DFT results

AlAs₃Ga₃P (space group Pmm2), ε_[100] = +1.5%, uniaxial
functional: PET-OMat-S (machine-learned potential)
energy relative to the unstrained structure: 1.666 meV/atom
applied uniaxial stress (σ > 0 for tension): 1.533 GPa

Al₈AsN₂P₄Sb (space group Fmm2), ε_[001] = +3%, uniaxial
functional: DFT-r2SCAN
energy relative to the unstrained structure: 4.317 meV/atom
applied uniaxial stress (σ > 0 for tension): 2.573 GPa

Y3CoTe (space group P21/m), +3% shear strain between [010] and [100]
functional: MACE-MPA-0 (machine-learned potential)
energy relative to the unstrained structure: 2.298 meV/atom
shear stress component: 0.940 GPa

In4GaB2P7 (space group Imm2), +3% biaxial strain in the (010) plane, other dimensions held
functional: PET-MAD-S 1.6+D3(BJ) (machine-learned potential)
energy relative to the unstrained structure: 19.48 meV/atom
mean in-plane normal stress in the tension-positive convention: 4.887 GPa

Cu₃In₂Sb₃Sn (space group Cm), ε_[010] = +1.5%, uniaxial
functional: DFT-r2SCAN
remark: doubtful: the k-mesh, or the interpolation on it, may be too coarse
energy relative to the unstrained structure: 0.349 meV/atom
applied uniaxial stress (σ > 0 for tension): 0.155 GPa

V4ZnAlC2 (space group P-6m2), +3% uniaxial strain along [1-100]
functional: CHGNet 0.3.0 (machine-learned potential)
energy relative to the unstrained structure: 4.257 meV/atom
applied uniaxial stress (σ > 0 for tension): 3.788 GPa

Mo₄W₅ (space group I4/mmm), ε_[110] = +1.5%, uniaxial
functional: EAM (force field)
energy relative to the unstrained structure: 4.009 meV/atom
applied uniaxial stress (σ > 0 for tension): 5.423 GPa

CuC2N3 (space group Cmcm), +2% uniaxial strain along [001]
functional: r2SCAN+D3(BJ)
energy relative to the unstrained structure: 1.026 meV/atom
applied uniaxial stress (σ > 0 for tension): 1.650 GPa

Cd₂CsNaSb₂ (space group P-3m1), ε_[1-100] = -3%, uniaxial
functional: PET-MAD-S 1.6 (machine-learned potential)
energy relative to the unstrained structure: 4.129 meV/atom
applied uniaxial stress (σ > 0 for tension): -1.419 GPa

GaIn₅P₆ (space group P3m1), (0001) biaxial strain, ε = +2%
functional: DFT-r2SCAN
energy relative to the unstrained structure: 8.640 meV/atom
mean in-plane normal stress in the tension-positive convention: 2.788 GPa

Ga5Al2P3Sb4 (space group R3m), +1% biaxial strain in the (0001) plane
functional: vdW-DF2
energy relative to the unstrained structure: 1.699 meV/atom
mean in-plane normal stress in the tension-positive convention: 0.980 GPa

AuHfNi₂Zr (space group Cmmm), (001) biaxial strain, ε = -1%
functional: BEEF-vdW
energy relative to the unstrained structure: 2.453 meV/atom
mean in-plane normal stress in the tension-positive convention: -2.110 GPa

Al₃Fe₄Mn (space group P4/mmm), ε_[001] = +1%, uniaxial
functional: DFT-PBEsol
remark: doubtful
energy relative to the unstrained structure: 0.755 meV/atom

ilmenite-type O₃SnZn (space group R-3), strained +2.25% in shear between [11-20] and [0001]
functional: rigid-ion Morse (force field)
energy relative to the unstrained structure: 0.716 meV/atom
shear stress component: 0.910 GPa

CuNaSe (space group Cmme), +2% equibiaxial strain in (001), other strain components zero
functional: MACE-MPA-0 (machine-learned potential)
remark: doubtful: it relaxed to a cell whose proportions differ from the given one's by over 8%
energy relative to the unstrained structure: 3.377 meV/atom
mean in-plane normal stress in the tension-positive convention: 0.993 GPa

NaCdI3 (space group R-3), +1% biaxial strain in the (0001) plane
functional: PET-OMat-S (machine-learned potential)
energy relative to the unstrained structure: 0.676 meV/atom
mean in-plane normal stress in the tension-positive convention: 0.283 GPa